DFT results

orthorhombic calcium yttrium aluminate [Pnma]
functional: DFT-r2SCAN
shear modulus: 66 GPa
Young's modulus: 170 GPa

orthorhombic BeGaAl$_2$GeN$_5$ [C222$_1$], (111) slab
functional: DFT-r2SCAN
remark: may be polar
surface energy: 2.58 J/m2

trigonal Sc$_{17}$Zr$_{18}$Mo [P312]
functional: DFT-PBEsol
energy of formation: 0.02 eV/atom

hexagonal BaPtSb [P-6m2], (11-22) slab
functional: DFT-r2SCAN
surface energy: 0.68 J/m2